r2SCAN predicts that CaBi<sub>2</sub>HfO<sub>6</sub> (calcium bismuth hafnium oxide) (R3, no. 146) (-3.6% biaxial (0001) strain at constant perpendicular cell length) (remark: without LO-TO splitting) has a top optical phonon of 702 cm⁻¹.
r2SCAN predicts that Sc3IrGa2Al3 (P-62m) has an energy of formation of -0.9 eV per atom.
PBEsol gives Cs<sub>4</sub>SnPb<sub>3</sub>Sb<sub>4</sub> (cesium tin lead antimonide) (P3m1, no. 156) a volume of 41 Å³ per atom.
PBEsol predicts that MgAl2GeN4 (I-42m) has a static permittivity of 9.
G0W0+BSE gives RbCsZnO2 (I4mm) a binding energy of the lowest direct exciton of 1.276 eV and a refractive index at 589 nm with excitons of 1.747.
PBEsol+DMFT predicts that epsilon-Mn<sub>4</sub>N (under 3 GPa pressure) has a largest lasting moment of a d shell in the paramagnet of 3.829 μB and a largest instantaneous moment of a d shell of 3.928 μB.
PET-MAD-S 1.6 (machine-learned potential) predicts that LaAl<sub>3</sub>C<sub>3</sub> (lanthanum aluminum carbide) (P6<sub>3</sub>/mmc, no. 194) has an elastic constant C44 of 117.0 GPa, a Poisson's ratio (Hill average) of 0.178, a longitudinal speed of sound in a polycrystal of 8.037 km/s, a transverse speed of sound in a polycrystal of 5.032 km/s and an elastic Debye temperature of 694.0 K.
BLYP predicts that Mg<sub>2</sub>GeO<sub>4</sub> (Fd-3m, no. 227) has a lowest optical phonon at the zone centre (negative if imaginary) of 196.5 cm⁻¹.
PBEsol predicts that BaTiF<sub>6</sub> (barium titanium fluoride) (R-3m, no. 166) (+1.2% [11-20] uniaxial strain) has a calculated band gap of 4.5 eV.
mBJ gives Ca<sub>2</sub>CdO<sub>3</sub> (calcium cadmium oxide) (Immm, no. 71) (remark: doubtful) a hole mass (harmonic mean over directions) of 1.401 m_e.
r2SCAN predicts that Na<sub>2</sub>TlBiI<sub>6</sub> (sodium thallium bismuth iodide) (R3, no. 146) has an energy of formation of -1.1 eV per atom.
r2SCAN gives ordered Cs<sub>0.25</sub>K<sub>0.75</sub>H (I4/mmm, no. 139) a static permittivity of 11.